First-principles data

With HSE06 hybrid DFT, we obtain for Mg3ZnS4 [P-43m, cubic] a calculated E_g^dir of 4.12 eV.
With r2SCAN+rVV10, we obtain for Ag4P2S7 [C2/c, monoclinic] a magnetization M of 0.00 μB/atom.
Calculations on Ag8Cd3Sn4VSe12S4 [Cm, monoclinic] with r2SCAN+rVV10 yield an E_f of -0.39 eV/atom.
Calculations on MgHgTe2 [R3m] with HSE06 hybrid DFT yield a calculated E_g^dir of 1.03 eV and a calculated band-gap energy (incl. SOC) of 0.73 eV.